Computed values

a-SiO₂ with a surface fluorine concentration of 4.1 at./nm², etch step (*O)2SiF2 + H(g) → (*O)SiHF2 + *O• (H• breaking the Si-O back bond, from the Si side), reactant geometry around one Si of the site: r(Si-F) = 1.56, 1.58 Å, r(Si-O) = 1.60, 1.61 Å, the 1.60 Å bond dissociates, in-plane cell area 1.45 nm²; rev-vdW-DF2//r²SCAN+rVV10 (remark: not checked against measurements; one patch of a glass that a learned potential made; one site of one small amorphous model; the surface is metastable, as it has a lower form); initial-state adsorption energy Ead (negative for binding): -0.11 eV